Calculated properties

| crystal | space group | system | method | remark | computed largest energy gap near the Fermi level [eV] | computed HOMO-LUMO energy gap ΔE_HL [eV] | lab value |
|---|---|---|---|---|---|---|---|
| tetragonal WO3 | P4/ncc | substitutional cerium on the tungsten site, 25% Ce doping | GGA-PBEsol | doubtful: the moment doesn't fit the electron count, so bands are partly filled on this k-mesh | 0.523 | 0.000 | undoped WO3 (phase not stated): band gap 2.6 eV (direct) |
| Cd2Hg2S3Se | Pm | substitutional phosphorus on the selenium site, substituted fraction x = 1/4 | r2SCAN meta-GGA | - | 0.369 | 0.000 | - |